Calculated properties

According to PBE, TiVO4 (I-4m2) (+4.5% shear strain between [110] and [001]) has a magnetic moment of 0.17 μB/atom. According to PBE, V3Co4NiSi4 (Pm) (-1.6% biaxial strain in the (001) plane) has a magnetic moment of 0.12 μB/atom. According to PBEsol, Ni9Fe2Mn (No. 164) (-0.75% biaxial strain in the (0001) plane) has a magnetic moment of 1.17 μB/atom. At the LDA level, MoHfSe4 (No. 123) shows a magnetic moment of 0.28 μB/atom. At the PBEsol level, a nanosheet of FeVBr6 (+0.8% biaxial strain in its plane) (remark: not the ground state) shows a magnetic moment of 0.76 μB/atom. At the r2SCAN level, CoRh (No. 166) shows a magnetic moment of 1.37 μB/atom. At the PBEsol level, AlCo (No. 166) (-2% biaxial strain in the (0001) plane) (remark: doubtful) shows a magnetic moment of 0.21 μB/atom. At the rev-vdW-DF2 level, Mn3Li2F8 (No. 166) shows a magnetic moment of 1.15 μB/atom. At the PBEsol level, HfCrAgS4 (No. 10) shows a magnetic moment of 0.43 μB/atom. At the HSEsol level, a nanosheet of CuF2 (+2.4% biaxial strain in its plane) shows a magnetic moment of 0.33 μB/atom. At the PBE level, FeNi5 (P-3m1) shows a magnetic moment of 0.95 μB/atom. According to r2SCAN, SnV4Pb5O15 (No. 8) has a magnetic moment of 0.00 μB/atom. According to r2SCAN, VFeO4 (No. 22) has a magnetic moment of 0.00 μB/atom. At the RPBE+D3 level, Cu2CdSnO4 (P-3m1) (at 20 GPa) shows a magnetic moment of 0.00 μB/atom. At the PBEsol level, Cu2Sb-type Mn2Sb (remark: not the ground state) shows a magnetic moment of 1.62 μB/atom. Measurements on it find a saturation moment per atom of 0.624 μB (Cu2Sb (C38) type, extrapolated to 0 K, magnetization). According to PBEsol, SnFeRu2 (No. 225) has a magnetic moment of 1.02 μB/atom. When SnFeRu2 (Fm-3m) is measured, the saturation moment per atom is 0.825 μB (Heusler, 77 K, in a field of 7 kOe). According to SCAN, tetragonal perovskite VPbO3 (spins alternating (001) planes) has a magnetic moment of 0.00 μB/atom. At the PBE level, Mn2HF (P-4m2) shows a magnetic moment of 1.88 μB/atom. At the PBE level, MnCdS2 (No. 156) (on the lattice of CdMnSe2) shows a magnetic moment of 1.25 μB/atom. According to r²SCAN+rVV10, NiPtCo (No. 156) has a magnetic moment of 0.99 μB/atom. According to LDA, ScFeLa2O6 (No. 123) has a magnetic moment of 0.22 μB/atom. According to PBE, NiPd3Co2Fe2 (No. 10) (-0.8% biaxial strain in the (001) plane) has a magnetic moment of 1.41 μB/atom. According to PBE, Ru2LaRbO6 (No. 123) has a magnetic moment of 0.09 μB/atom. According to PBE, AlCuRbN2 (No. 115) (+1% biaxial strain in the (001) plane) has a magnetic moment of 0.11 μB/atom.